According to r2SCAN+rVV10, a t-ZrO2 (101) slab in vacuum (P42/nmc, 6 cation layers) (bare surfaces, 1 × 2 lateral supercell, indices for lattice parameters 3.6, 3.6 and 5.2 Å) (remark: not checked against measurements; the k-mesh can miss a band edge) has an average ionization potential of the two surfaces of 7.34 eV, an electron affinity averaged over both surfaces of 2.87 eV and a theoretical E_gap (counting any surface states) of 4.47 eV.

According to one-shot HSE06 on r2SCAN+rVV10 orbitals and geometries, a free-standing (111) slab of nonpolar orthorhombic (Pbcn) HfO2 with 5 cation layers (2 O removed from each face of the 48 Å² slab cell with 2 F added for each one, indexed using cell edges of 4.9, 5.7 and 5.2 Å) (remark: not checked against measurements; the k-mesh can miss a band edge) has an average ionization potential of the two surfaces of 9.83 eV, an electron affinity averaged over both surfaces of 3.28 eV and a theoretical E_gap (counting any surface states) of 6.55 eV.